First-principles data

formula, space group, method, result
CsBeCrS₃, "Cmcm, No. 63", r2SCAN + SOC, "orbital moments (spins along a, Cr) -0.019 μB; orbital moments (spins along b, Cr) -0.018 μB"
Mg2Fe3Ge, P63/mmc, r2SCAN + SOC, "orbital moments (spins along c, Fe) 0.048 μB; orbital moments (spins along a, Fe) 0.061 μB"
InVMo₂O₈, "P-3m1, No. 164", r2SCAN + SOC, "orbital moments (spins along [−0.07 −0.14 1], V) -0.038 μB"
TaFeIrGa, F-43m, r2SCAN + SOC, "orbital moments (spins along c, Fe) 0.055 μB; orbital moments (spins along c, Ir) 0.030 μB; orbital moments (spins along a, Fe) 0.041 μB; orbital moments (spins along a, Ir) 0.009 μB"
Ti3NbMn2, P4/mmm, r2SCAN + SOC, "orbital moments (spins along c, Mn) 0.011 μB; orbital moments (spins along a, Mn) 0.013 μB"
Mn₂CoPd, "P4/mmm, No. 123", r2SCAN + SOC, "orbital moments (spins along c, Mn) 0.012 μB; orbital moments (spins along c, Pd) 0.022 μB; orbital moments (spins along a, Mn) 0.010 μB; orbital moments (spins along a, Co) 0.045 μB; orbital moments (spins along a, Pd) 0.028 μB"
Cs₂KMnF₆, "I4/mmm, No. 139", r2SCAN + SOC, "orbital moments (spins along a, Mn) -0.004 μB"
Zr2Fe3Ga4, Fmmm, r2SCAN + SOC, "orbital moments (spins along c, Zr) -0.014 μB; orbital moments (spins along c, Ga) 0.001 μB; orbital moments (spins along b, Zr) -0.020 μB; orbital moments (spins along b, Ga) -0.002 μB"
Nb₂Mn₃Ge, "R-3m, No. 166", r2SCAN + SOC, "orbital moments (spins along [0.12 0.25 1], Nb) -0.005 μB; orbital moments (spins along [0.12 0.25 1], Mn) 0.005 μB; orbital moments (spins along a, Mn) 0.011 μB"
Fe₃PdAs₈, "P2/m, No. 10", r2SCAN + SOC, "orbital moments (spins along [0.41 0 1], Pd) 0.001 μB"
Rh₂FeSi, "I4/mmm, No. 139", r2SCAN + SOC, "orbital moments (spins along c, Rh) 0.025 μB; orbital moments (spins along c, Fe) 0.057 μB; orbital moments (spins along a, Rh) 0.022 μB; orbital moments (spins along a, Fe) 0.054 μB"
HfFeIr4Zn2, P4/mmm, r2SCAN + SOC, "orbital moments (spins along c, Ir) 0.031 μB; orbital moments (spins along a, Hf) -0.009 μB; orbital moments (spins along a, Fe) 0.105 μB; orbital moments (spins along a, Ir) 0.029 μB"
Cr₃NiRh₄, "I4/mmm, No. 139", r2SCAN + SOC, "orbital moments (spins along c, Rh) 0.025 μB"
VMoMn₄, "C2, No. 5", r2SCAN + SOC, "orbital moments (spins along [1 0 −0.18], V) -0.024 μB"
Ni₃Pd₂AuSe₈, "R3m, No. 160", r2SCAN + SOC, "orbital moments (spins along c, Au) 0.012 μB"
FeNi2PtN, P4/mmm, r2SCAN + SOC, "orbital moments (spins along c, Fe) 0.080 μB; orbital moments (spins along [110], Fe) 0.028 μB; orbital moments (spins along [110], Ni) 0.003 μB"
YCo, "R-3m, No. 166", r2SCAN + SOC, "orbital moments (spins along a, Y) -0.007 μB"
Ni₂Rh₃Pt, "C2/m, No. 12", r2SCAN + SOC, "orbital moments (spins along [−0.17 0 1], Pt) 0.096 μB; orbital moments (spins along b, Pt) 0.089 μB"
Cd₃Mn₂Te₅, "I-4m2, No. 119", r2SCAN + SOC, "orbital moments (spins along c, Mn) 0.026 μB; orbital moments (spins along [110], Mn) 0.025 μB"
perovskite NaMnF₃, -, r2SCAN + SOC, "orbital moments (spins along c, Mn) 0.002 μB; orbital moments (spins along b, Mn) 0.002 μB"
Sc3MnPd12, P4/mmm, r2SCAN + SOC, "orbital moments (spins along c, Mn) 0.013 μB; orbital moments (spins along a, Mn) 0.013 μB"
KMnCl₃, "Pnma, No. 62", r2SCAN + SOC, "orbital moments (spins along c, Mn) 0.005 μB; orbital moments (spins along a, Mn) 0.005 μB"
HfCoIn, "Cmcm, No. 63", r2SCAN + SOC, "orbital moments (spins along c, Hf) -0.008 μB; orbital moments (spins along a, Hf) -0.007 μB; orbital moments (spins along a, Co) 0.052 μB"
TiFe₂Zn, "P4/mmm, No. 123", r2SCAN + SOC, "orbital moments (spins along c, Ti) -0.021 μB; orbital moments (spins along c, Fe) 0.052 μB; orbital moments (spins along a, Fe) 0.047 μB"
YMnCo, Imma, r2SCAN + SOC, "orbital moments (spins along b, Mn) 0.003 μB; orbital moments (spins along c, Y) -0.010 μB; orbital moments (spins along c, Mn) 0.005 μB"
V₂Si₂O₇, "P-1, No. 2", r2SCAN + SOC, "orbital moments (spins along [0.69 1 0.08], V) -0.039 μB; orbital moments (spins along [1 −0.71 −0.71], V) -0.036 μB"
Zr₃Fe₈Ir, "R3m, No. 160", r2SCAN + SOC, "orbital moments (spins along c, Ir) 0.192 μB; orbital moments (spins along a, Ir) 0.173 μB"
Cs3Fe2F9, P63/mmc, r2SCAN + SOC, "orbital moments (spins along c, Fe) 0.013 μB; orbital moments (spins along a, Fe) 0.012 μB"
TlMnSnCl5, C2/c, r2SCAN + SOC, "orbital moments (spins along [1 0 0.04], Mn) 0.005 μB; orbital moments (spins along b, Mn) 0.005 μB"
CaRu₂O₆, "Pnma, No. 62", r2SCAN + SOC, "orbital moments (spins along c, Ru) -0.013 μB; orbital moments (spins along b, Ru) -0.013 μB"
Cr₃NiSb₄, "P-3m1, No. 164", r2SCAN + SOC, "orbital moments (spins along c, Ni) 0.027 μB"
FeCo₂Ir₉, "P4/mmm, No. 123", r2SCAN + SOC, "orbital moments (spins along c, Fe) 0.066 μB; orbital moments (spins along c, Co) 0.054 μB; orbital moments (spins along a, Fe) 0.098 μB; orbital moments (spins along a, Co) 0.060 μB"